With HSE06, we obtain for a Fe_Cr center in CrMnO₄ [Cmcm] (1 in 6) (remark: not the ground state; doubtful: the cell isn't fully relaxed) a calculated max. energy gap near EF of 1.518 eV, a calculated gap between the highest occupied and lowest unoccupied levels of 1.518 eV, a total magnetization of the cell of 32 μB and a max. atomic spin moment ms of 4.274 μB.
Calculations on the (11-20) surface of RbLaS2 [R-3m] (6.4 Å film) with r²SCAN+D4 yield an E_vac − E_CBM of 1.88 eV.
Calculations on a neutral Zn_Pt center in Pt₂PdZn₄ [I4/mmm] (28-atom cell) with HSE12 yield a DOS within ~0.4 eV of EF of 0.215 states/eV per atom.
In the lab, MnF2 (P42/mnm) shows a formation enthalpy of -189 kcal/mol (single crystal, 298 K). With r²SCAN+rVV10, we obtain for cotunnite-type manganese difluoride [Pnma] (remark: not the ground state) an E_form of -2.88 eV atom⁻¹.